Crystal, Space group, Case, Method, Remark, Substitutional energy [eV]
magnesium tin nitride, "P-6m2, hexagonal", "sulfur at the nitrogen position (next to 3 Mg and 2 Sn), 1 out of 16", PET-OMat-S (machine-learned potential), -, -0.34
PtGa intermetallic, "P213, cubic", "mercury at the gallium position, 1 out of 16", PBE, -, 1.79
WMoN2, P-3m1, "Nb substituting for W, 1 in 9", PBEsol, -, -1.64
Te2Se, C2, "Bi substituting for Se, 1 in 8", optB88-vdW, -, 0.13
hafnium germanate, "I41/a, tetragonal", "niobium at the hafnium position, 1 out of 4", r2SCAN, -, 3.57
WSSe, P-6m2, "Cr substituting for W (next to 6 Se), 1 in 12", PET-OMat-S+D3(BJ) (machine-learned potential), -, 0.15
hexagonal rhenium diboride, "P63/mmc, hexagonal", "gallium at the boron position, 1 out of 16", PET-OMAD-S (machine-learned potential), -, 3.41
Zr3Si3N8, "R3, rhombohedral", "sulfur at the nitrogen position (next to 3 Si), 1 out of 16", MACE-MPA-0 (machine-learned potential), -, 0.44
ordered Ta0.25Nb0.75P, "C2, monoclinic", "lead at the phosphorus position (site 3 of 3), 1 out of 16", PBE, doubtful: it includes the strain energy of another functional's geometry, 4.94
Ga2Al4PAs5, "Cm, monoclinic", "antimony at the arsenic position (site 1 of 5), 1 out of 15", PBEsol, -, 0.88
ordered Mo0.875W0.125, "Im-3m, cubic", "gold at the tungsten position, 1 out of 4", TPSS, doubtful: it includes the strain energy of another functional's geometry, 1.37
defect chalcopyrite mercury thiogallate, -, "zinc at the mercury position, 1 out of 5", PBE, -, -1.24
Hf2CN, "R-3m, rhombohedral", "boron at the carbon position, 1 out of 7", PBEsol, -, 1.06
silver sodium bromide AgNaBr2, "R-3m, rhombohedral", "iodine at the bromine position, 1 out of 14", SevenNet-l3i5+D3(BJ) (machine-learned potential), -, 0.40
La3Y intermetallic, "P63/mmc, hexagonal", "strontium at the yttrium position, 1 out of 6", PBE, -, 0.41
δ-molybdenum mononitride, "P63mc, hexagonal", "titanium at the molybdenum position (site 1 of 2), 1 out of 16", PBEsol, doubtful: it includes the strain energy of another functional's geometry, -2.38